formula  space group  system  functional  remark  result
C8 O4 Se2  Pca21, No. 29  -  r²SCAN+D3(BJ)  -  direction-averaged hole mass m_h (harmonic mean) 1.697 m0
C11H12FAtN4O3  P1, No. 1  -  r²SCAN+D3(BJ)  doubtful: the cell isn't fully relaxed  direction-averaged hole mass m_h (harmonic mean) 2.421 m0
sodium lead rhodium hydride (NaPbRhH6)  F-43m, No. 216  -  WC  -  direction-averaged hole mass m_h (harmonic mean) 0.955 m0; VRH shear modulus G 17.61 GPa; Young's modulus E in the Hill approximation 46.38 GPa; single-crystal elastic constant C11 70.04 GPa; single-crystal elastic constant C12 28.37 GPa
Mg2ZnHgSSe3  Pm  at 2 GPa  optB88-vdW  -  direction-averaged hole mass m_h (harmonic mean) 0.309 m0
Au1 Cs5 O2 Se1  P4/mmm, No. 123  -  MVS  doubtful  direction-averaged hole mass m_h (harmonic mean) 1.888 m0
Cd3 Pb1 Se1 Te3  P3m1, No. 156  -  MVS  doubtful  direction-averaged hole mass m_h (harmonic mean) 0.479 m0
As1 C1 F5 N2 O1 Se2  P21/c, No. 14  -  N12  doubtful  direction-averaged hole mass m_h (harmonic mean) 7.851 m0
C4H4O2  P21, No. 4  -  LDA  doubtful  direction-averaged hole mass m_h (harmonic mean) 2.779 m0